Simulation summary

[DFT (r2SCAN)] rhombohedral Na3Tl3CoO8 (space group R-3m): magnetic moment per atom = 0.07 Bohr magnetons per atom
[r2SCAN+U] RbTl2V3F12 (space group R-3m): magnetic moment per atom = 0.33 Bohr magnetons per atom
[DFT (r2SCAN)] TiVPtZn (space group F-43m): magnetic moment per atom = 0.75 Bohr magnetons per atom
[DFT (r2SCAN)] tetragonal ScZr4Cu (space group P4/mmm): magnetic moment per atom = 0.00 Bohr magnetons per atom